Calculated properties

[r²SCAN on r²SCAN+rVV10 geometries] a free-standing (010) film of 2 cation layers cut from antipolar orthorhombic (Pbca) Hf0.5Zr0.5O2, indexed on a 10.0 × 5.2 × 5.1 Å cell, Hf and Zr in alternate planes, bare (remark: not checked against measurements; the film left that phase as it relaxed, and what it became depends on the search): excess energy per surface area (mean of both faces, relative to the crystal) = 1.373 J/m², energy relative to the bulk monoclinic (P21/c) phase = 1128.3 meV per cation, magnitude of the difference between its faces' vacuum levels = 0.04 eV
[one-shot HSE06 on r²SCAN+rVV10 orbitals and geometries] freestanding HfO2 membrane with (111) faces and 2 cation layers, derived from the polar oIII polymorph (Pca2_1), polar along c, 4 O removed from each face per 45 Å² cell and 2 F added per O removed, polarity labels refer to the as-cut slab (remark: not checked against measurements; the film left that phase as it relaxed, and what it became depends on the search; the phase may yet survive in DFT): excess energy per surface area (mean of both faces, relative to the crystal and free HF and H2O at 0 K) = -0.888 J/m², energy relative to the bulk monoclinic (P21/c) phase and free HF and H2O at 0 K = -550.4 meV per cation, energy change from the bare film (per O replaced by 2 F, taking up HF and giving off H2O, negative if favorable) = -1.484 eV
[PBEsol on r²SCAN+rVV10 geometries] freestanding ZrO2 membrane with (001) faces and 6 cation layers, derived from the polar oIII polymorph (Pca2_1), polar axis: c, cell area: 27 Å², NH3 uptake: 1 per face per cell, face labels: as-cut polarization (remark: not checked against measurements; the film left that phase as it relaxed, and what it became depends on the search): excess energy per surface area (mean of both faces, relative to the crystal and free NH3 at 0 K) = 0.692 J/m², energy relative to the bulk monoclinic (P21/c) phase and free NH3 at 0 K = 244.4 meV per cation
[r²SCAN on r²SCAN+rVV10 geometries] unsupported w-AlN(0001) film (P6_3mc, 6 cation layers), 2×2 surface unit cell, area 33 Å², 4 F⁻ added to the positively charged face and an equal number of H⁺ to the negatively charged face (remark: not checked against measurements; unsure, as the film's gap is nearly or fully closed in r2SCAN+rVV10; includes the effect of the field from its faces' net charge): excess energy per surface area (mean of both faces, relative to the crystal and free HF at 0 K) = 0.076 J/m², energy relative to the bulk wurtzite (P63mc) phase and free HF at 0 K = 13.2 meV per cation, energy change from the bare film (per pair of charges put on the faces, taking up HF, negative if favorable) = -3.905 eV